DFT results

gas-phase DI channel e⁻ + SbH2Br → 2e⁻ + SbH2⁺ + Br
functional: PBE0-D3(BJ)//ωB97X-D3(BJ)
remark: not checked against measurements
thermodynamic threshold energy at 0 K: 11.45 eV

Mn substituting for one Mo atom 4.0 Å beneath the stepped Mo(321) surface
functional: rev-vdW-DF2
remark: this method missed its lab check on pure metals; its moment differs between functionals, so its structure may too
E_f(Mn_Mo) referenced to a free Mn atom and solid Mo: -3.39 eV

gaseous CrI⁺, quintet, cation of: chromium monoiodide
functional: ωB97X-D3(BJ)
internuclear separation R(Cr–I): 2.462 angstrom

otherwise passivated Si(001)-(2×1):H surface, reaction GeH3C4H9(g) → GeH2C4H9* + H* (dissociative adsorption) at the two atoms of one dimer (bare Si and bare Si), 2.36 nm² cell
functional: RPBE//r²SCAN+rVV10
remark: not checked against measurements
pre-reaction adsorption energy (negative = energetically favorable): 0.05 eV
ΔE from reactants at infinite separation to product: -1.76 eV

otherwise H-covered Si(001)-2×1, with its top three layers of Ge, reaction Cl* + H* → HCl(g) (recombinative desorption) at neighbouring atoms of two dimers in one row (Ge-Cl and Ge-H), 2.36 nm² cell
functional: HSE06-D3(BJ)//r²SCAN+rVV10 with a ωB97M-V cluster correction
remark: not checked against measurements; its electronic state is in doubt
reaction energy ΔE before by-product desorption, products adsorbed: 2.79 eV
desorption energy of the gaseous product: -0.32 eV

single gas-phase pair of neutral As and Sr atoms, lowest electronic state found, head-on collision, by centre-of-mass energy
functional: scalar-relativistic Hartree-Fock
remark: not checked against measurements
minimum internuclear distance at a collision energy of 3000 eV: 0.4341 angstrom

wurtzite GaN(0001) slab between two NiAl(110) contacts held at equal potential, 8 cation planes thick, CsCl-type NiAl strained to fit the film, abrupt single-domain model, planes counted from the interface that the polarization points away from
functional: r²SCAN+rVV10
remark: not checked against measurements
electronic density of states D(EF) in cation layer 7: 0.011 per eV per cation
electronic density of states D(EF) in cation layer 8: 0.065 per eV per cation

Ru (P63/mmc), Cr on Ru's site at the prismatic ⟨a⟩ edge dislocation, Burgers vector 1/3⟨11-20⟩, line along [0001], glide plane (1-100), one defect per 8.5 Å of line
functional: r²SCAN on PBEsol geometries
remark: this method missed its lab check in other metals
dislocation binding energy Eb (Eb > 0 means attraction): 0.46 eV

fluorinated monoclinic ZrO2(-111) surface at a F coverage of 18.0 nm⁻², ligand transfer F* + Ga(NMe2)3 → NMe2* + GaF(NMe2)2, which hands NMe2 to a top Zr atom (originally bonded to 5 F and 3 O), 1.33 nm² cell
functional: RPBE//r²SCAN+rVV10
remark: r2SCAN+rVV10 missed its lab check on barriers; a higher saddle may lie on the way; a lower path may exist; the starting site has a lower form; the surface is metastable, as it has a lower form
intrinsic barrier from the adsorbed state: -0.13 eV
transition state energy with respect to the separated reactants: 0.52 eV
reverse activation barrier relative to the adsorbed products: 0.26 eV
largest cumulative energy rise from any state to a later one on the reaction and desorption pathway: 0.65 eV

bare CoSi2(111), ending in a Si-Co-Si trilayer, Cl atom (bonded to B, and to Si of the surface; one of 3 alike) of intact adsorbed BCl3, coverage 0.91 per nm²
functional: r²SCAN ΔSCF on r²SCAN+rVV10 geometries
remark: not checked against measurements; at best metastable, as a reacted form is lower
chemical shift of the chlorine 2p3/2 binding energy relative to chlorine bonded to boron in BCl3 vapour, corrected by adding the work function of the adsorbate-free surface: -2.21 eV
initial-state component of the Cl 2p3/2 binding energy shift with respect to Cl bound to B in gaseous BCl3, vacuum-referenced by adding the adsorbate-free surface's work function: 0.91 eV
electronic relaxation part of the work-function-corrected chlorine 2p3/2 XPS shift vs. Cl attached to B in BCl3 vapour (Φ of the adsorbate-free surface added): -3.12 eV

aqueous cleavage of the Si-H bond of Si(BH3⁻)(SiH3)(OH)-H (a cluster model of silicon with boron) by water, 3 further explicit waters, in pure water, an alternative to the lowest path found, dissociative path
functional: r²SCAN-D4/SMD//B3LYP-D4
remark: this method missed its lab check; rough, as a constrained structure stands in for a saddle
free energy of activation ΔG_act (25 °C, max. rise from reactants or any prior minimum): 123.8 kJ/mol

amorphous In-Ga-Zn-O (In:Ga:Zn = 3:1:1), In atom (with a share of the trapped electrons; neighbours O at 2.15, 2.15 and 2.38 Å; nearest metal In at 3.22 Å; 2.46 Å from the defect) at an O vacancy holding one H (charge -1; as H on metal; the missing O was bonded to 2 In and 1 Ga; nearest metals Ga at 1.9 Å, In at 2.2 Å, In at 2.5 Å, In at 3.5 Å and In at 3.7 Å)
functional: r²SCAN ΔSCF
remark: not checked against measurements; a learned potential made the glass; it may ionize in a larger cell; metals trap two of the electrons, and in HSE06 such forms are almost never as stable as charge +1; without the cell's charged background, about 0.2 eV higher per unit of positive charge
core-electron binding energy shift ΔCEBE of In 3d from the In mean in the defect-free film: -0.98 eV

dissociation of adsorbed RhCl(PF3) into adsorbed Rh(PF3) and an adsorbed Cl atom on Si-terminated MnP-type RhSi(011) (axes b < a < c)
functional: rev-vdW-DF2
length of the breaking Rh-Cl bond in the transition state: 2.60 angstrom
abs(ν_imag) at the TS, rigid slab: 68 cm-1
transition-state net Bader charge of the adsorbate: -0.81 e
zero-point energy correction to the forward activation energy: -0.02 eV

short-circuited TiB2(0001)/Al0.67Sc0.33N(0001)/TiB2(0001) capacitor with a wurtzite film and B-terminated electrodes, 8 cation planes thick, ordered alloy with zigzag chains of the rarer cation, AlB2-type TiB2 strained to fit the film, abrupt single-domain model
functional: PBEsol in Quantum ESPRESSO on r²SCAN+rVV10 geometries
remark: not checked against measurements; the electrode is strained by up to 6.8%; an electrode reconstructed
out-of-plane electric field Ez inside the film (negative if antiparallel to P): 7.4 MV/cm

iPrOH adsorbed on β-Si3N4(0001) with 6.0 OH and 6.0 NH per nm², coverage 0.67 per nm², intact
functional: r²SCAN+rVV10
remark: not checked against measurements; the surface is metastable, as it has a lower form
adsorbate binding energy Eb (more negative = stronger binding): -0.85 eV

the gas-phase dissociative ionization e⁻ + ZrF4(CO) → ZrF3(CO) + F⁺ + 2 e⁻
functional: PBE0-D3(BJ)//ωB97X-D3(BJ)
remark: not checked against measurements
thermodynamic threshold energy at 0 K: 23.55 eV

reaction Mo(N(CH3)2)4(g) + 2 SiH3CH3(g) → MoSi2(s) + 2 HN(CH3)2(g) + 2 CH3NCH2(g) + 2 H2(g) + 2 CH4(g)
functional: RPBE//rev-vdW-DF2
remark: this method missed its lab check, putting depositions too far uphill
ΔE_rxn (electronic): -1.96 eV
reaction Gibbs energy at 200 °C with all gaseous species at partial pressures of 1 bar: -5.15 eV
reaction Gibbs energy at 300 °C with all gaseous species at partial pressures of 1 bar: -5.79 eV
reaction Gibbs energy at 400 °C with all gaseous species at partial pressures of 1 bar: -6.42 eV

rutile SnO2, W-for-Sn substitution, charge +2
functional: HSE06 (partly with r²SCAN force constants) + T-matrix
remark: not checked against measurements; the defect's scattering is probably a little low; a weak resonance can come from the cell's size; the change in the bonds probably reaches beyond the atoms calculated
resonant frequency of phonon–defect scattering: 2.1 THz

gas-phase dissociative ionization e⁻ + ZnCl(OiPr) → Zn(OiPr) + Cl⁺ + 2 e⁻
functional: PBE0-D3(BJ)//ωB97X-D3(BJ)
remark: not checked against measurements
thermodynamic threshold energy at 0 K: 17.39 eV

gas-phase reaction SnCp2 → SnCp + Cp
functional: ωB97M-V//PBE0-D3(BJ)
remark: not checked against measurements
bond strength as the dissociation enthalpy at T = 298 K: 268.3 kJ/mol
Gibbs free energy of reaction at 298 K and 1 bar: 207 kJ/mol
Gibbs free energy of reaction at 500 K and 1 bar: 165 kJ/mol
Gibbs free energy of reaction at 700 K and 1 bar: 122 kJ/mol

HCHO adsorbed on Ir(211)
functional: rev-vdW-DF2
remark: this method missed its lab check
adsorption energy ΔE_ads (exothermic negative): -1.80 eV
formation energy (gas-phase references: CH4, H2O, H2): 0.54 eV

YAG (Al5Y3O12) (Ia-3d), Mg-for-Y substitution, with the pure elements as reservoirs
functional: HSE06
remark: a hybrid suits this metal reservoir poorly; not checked against measurements
E_form (EF at midgap): 4.14 eV
thermodynamically stable charge state at EF = E_VBM + Eg/2: -1 e
defect formation energy at the valence band maximum (q = +3): 5.33 eV
defect formation energy at the valence band maximum (q = +1): 5.36 eV
defect formation energy at the valence band maximum (q = 0): 6.30 eV
defect formation energy at the valence band maximum (q = -1): 7.29 eV

180° ferroelectric domain wall lying in the (11-20) plane of wurtzite InN, the armchair inversion boundary, at +2% biaxial strain across the polar axis
functional: PBEsol
remark: not checked against measurements; one structure has almost no gap
domain wall energy: 209.8 mJ/m²
domain-wall motion barrier per unit wall area: 158.6 mJ/m²

reactant complex of the gas-phase oxidative addition Rh(C2H4)(acac) + SiH2Cl2 → RhH(SiHCl2)(C2H4)(acac), singlet; acac: acetylacetonate
functional: ωB97X-D3(BJ)
entropy relative to the separated reactants at 298 K and 1 bar: -175.1 J/(mol K)
r(Rh–Cl) for the extra bond linking the two reactants: 2.36 angstrom
Mayer bond order of the extra rhodium–chlorine bond connecting the two reactant fragments: 0.46
r(O–Si) for the extra bond linking the two reactants: 2.17 angstrom
Mayer bond order of the extra oxygen–silicon bond connecting the two reactant fragments: 0.28
Hirshfeld charge of the first reactant fragment: 0.04 e

amorphous InGaZnO4 of low density (5.53 g/cm³), In atom (with a share of the trapped electrons; neighbours O at 2.18, 2.23, 2.28 and 2.38 Å; nearest metal Zn at 2.57 Å; 1.72 Å from the defect) at an O vacancy holding one H (charge -1; as H on metal; the missing O was bonded to 3 In and 1 Zn; nearest metals In at 1.7 Å, Zn at 2.0 Å, In at 2.5 Å, In at 2.7 Å and In at 2.8 Å)
functional: r²SCAN ΔSCF
remark: not checked against measurements; a learned potential made the glass; it may ionize in a larger cell; metals trap two of the electrons, and in HSE06 such forms are almost never as stable as charge +1; without the cell's charged background, about 0.2 eV higher per unit of positive charge
core-electron binding energy shift ΔCEBE of In 3d from the In mean in the defect-free film: -0.63 eV

low quartz (SiO2), F-for-O substitution, charge -1, atom: F with 1 Si at 1.72 Å, part of the defect
functional: r²SCAN ΔSCF
remark: such values missed their lab check, which had only other elements
F 1s XPS chemical shift vs. F on the O site (q = +1): -7.15 eV
initial-state component of the F 1s XPS chemical shift, referenced to fluorine substituting for oxygen in the +1 charge state: -6.75 eV
F 1s XPS shift due to final-state effects (referenced to fluorine substituting for oxygen in the +1 charge state): -0.40 eV

CoAl(110)/FE-Hf0.5Zr0.5O2(001) (Pca2_1)/CoAl(110) junction at zero bias (short circuit), 8 cation planes thick, ordered alloy, CsCl-type CoAl strained to fit the film, abrupt single-domain model, polarization counted from cubic fluorite, polarized from bottom to top, with one O moved from the film's outermost layer into the electrode at the top interface, one per 79 Å², neutral cell, planes counted from the interface that the polarization points away from
functional: r²SCAN+rVV10
remark: not checked against measurements; the electrode is strained by up to 6.9%
out-of-plane polar cation–anion displacement δz in cation plane 2: 0.31 angstrom
out-of-plane polar cation–anion displacement δz in cation plane 3: 0.32 angstrom
out-of-plane polar cation–anion displacement δz in cation plane 4: 0.32 angstrom
out-of-plane polar cation–anion displacement δz in cation plane 5: 0.33 angstrom
out-of-plane polar cation–anion displacement δz in cation plane 6: 0.33 angstrom
out-of-plane polar cation–anion displacement δz in cation plane 7: 0.33 angstrom

monoclinic (P21/c) ZrO2 with Ca on 3.12% of the cation sites and compensating vacancies on 1.56% of the O sites, clamped to the polar phase's (001) plane at +3% biaxial strain, in its own lowest orientation, one quasi-random Zr31CaO63 cell
functional: PBEsol
remark: not checked against measurements
calculated bandgap (counting any defect levels): 3.7 eV

zinc blende AlN with Ca on 16.7% of the cation sites and Ti on 16.7% of the cation sites, stress-free, one quasi-random Al32Ca8Ti8N48 cell
functional: r²SCAN
remark: the same calculation in HSE06 missed its lab check
calculated bandgap (counting any defect levels): 1.8 eV

amorphous Ga-Zn oxide (Ga:Zn = 1:5), Zn atom (with a share of the trapped electrons; neighbours O at 1.95, 1.97 and 2.16 Å; nearest metal Zn at 2.55 Å; 1.59 Å from the defect) at an O vacancy (charge 0; the missing O was bonded to 4 Zn; nearest metals Zn at 1.6 Å, Zn at 1.7 Å, Zn at 1.7 Å, Zn at 1.9 Å and Zn at 3.7 Å)
functional: HSE06 on r²SCAN geometries
remark: such values missed their lab check; a learned potential made the glass
nuclear quadrupole coupling constant C_Q of ⁶⁷Zn: 19.1 MHz
quadrupolar asymmetry: 0.30

one Co adatom on free-standing monolayer h-BN with a four-atom hole (one N and its three neighbours) whose 6 rim atoms are replaced by O
functional: RPBE on r²SCAN+rVV10 geometries
remark: not checked against measurements; assumes that the spin changes freely
energy barrier for passing through the monolayer from the landing site: 0.76 eV

AlTi3C2 (P6_3/mmc), r2SCAN structure
functional: HSE06 + Boltzmann transport with a constant mean free path
remark: the same calculation in r2SCAN missed its lab check; so anisotropic that a polycrystal's value can lie far from the mean
ordinary low-field Hall coefficient RH for B ∥ a at 295 K (negative for electrons): 3.64 ×10⁻¹⁰ m³/C
RH (ordinary, B → 0, B ∥ c, T = 295 K, negative if electron-like): 3.15 ×10⁻¹⁰ m³/C
ordinary Hall effect (OHE) coefficient averaged over orientations at 295 K (weak field, negative for electrons): 3.48 ×10⁻¹⁰ m³/C